formula & space group & case & theory & remark & result & experiment \\
\hline
Cd3Hg2Se5 & R3m & - & HSEsol & - & computed band gap 0.53 eV & - \\
WMo$_2$Al$_8$ (100) surface & C2/m & film thickness 13.5 Å & mBEEF & - & workfunction 4.18 eV & - \\
Fe$_2$Nb$_2$O$_7$ (110) surface & C2/m & film thickness 10.0 Å & DFT (PBEsol) & - & computed band gap 0.19 eV & - \\
La$_3$AuAg$_3$ & Imm2 & - & DFT (r2SCAN) & - & a-axis lattice constant 3.898 Å; cell length b 4.703 Å; c-axis lattice parameter 20.75 Å; ρ 8.185 g/cm^3; average nearest-neighbor distance 2.961 Å; shortest interatomic distance 2.734 Å & - \\
Ta4Ir5Zn & P4/mmm & (101) surface, 11.4 Å film & hybrid DFT (HSE06) & doubtful: it includes the strain energy of another functional's geometry & surface energy 2.88 J/m2 & - \\
ZnInPS & R3m & - & PET-MAD-S 1.6 (machine-learned potential) & - & ΔE$_f$ -0.63 eV atom⁻¹ & - \\
Zr$_2$Nb$_2$C$_3$ & C2/m & - & hybrid DFT (HSE06) & - & N(E) within ~0.4 eV of E$_F$ 0.250 states/eV per atom & - \\
In4Ga2Te3Se3 & Cm & sheet, 1 layer & SOGGA & doubtful & EA 4.15 eV & - \\
MgScAu$_2$ & Fm$\bar{3}$m & neutral Mg antisite on the Au site, 64-atom host supercell, chemical potentials taken from the elemental phases & GAM & doubtful & defect formation energy 0.85 eV & - \\
BiInTe$_3$ & P2$_1$/m & free-standing 2D crystal, 2 ML & r2SCAN+D3(BJ) & - & energy of cleavage 0.20 J/m2 & - \\
InAlN2 & Pm & - & DD-RSH-CAM & - & computed largest eigenvalue gap in the neighborhood of the Fermi level 2.467 eV; computed energy gap between occupied and unoccupied states 2.467 eV & Al0.5In0.5N (alloy, wurtzite, P63mc): optical gap = 2.56 eV (film, sputtered on sapphire, degenerate n-type 10^20-10^21 cm-3, Burstein-Moss shifted) \\
Co$_4$ZnSi$_3$ & R3 & neutral Si vacancy, simulation box of 32 atoms & hybrid DFT (HSE06) & doubtful & total spin moment m$_s$ of the cell 14.01 Bohr magnetons & - \\
Zr$_2$RuGa$_8$ & P4/mmm & Sn dopant on a Ga site (site 2 of 3), 1/32 substitution & r2SCAN+SOC & - & N(E) within ~0.4 eV of E$_F$ 0.358 states/eV per atom & - \\
La$_3$Pd$_2$CuAl$_3$ & P31m & - & DFT (PBEsol) & - & a-axis lattice constant 7.230 Å; c-axis lattice parameter 4.182 Å & - \\
TaW3S2Se6 & P-6m2 & - & optB88-vdW & - & elastic stiffness coefficient c$_{33}$ 48.91 GPa; elastic stiffness coefficient c$_{44}$ 10.62 GPa; Poisson's ratio (Voigt–Reuss–Hill average) 0.248 & - \\
Nb$_3$Ir$_4$Zn & P4/mmm & - & PET-OMat-S (machine-learned potential) & - & elastic stiffness coefficient c$_{44}$ 104.3 GPa; Poisson's ratio (Voigt–Reuss–Hill average) 0.334; v$_L$ (polycrystal) 4.794 km s⁻¹; shear sound speed (polycrystalline) 2.393 km s⁻¹; Debye characteristic temperature from elastic data 319.2 K & - \\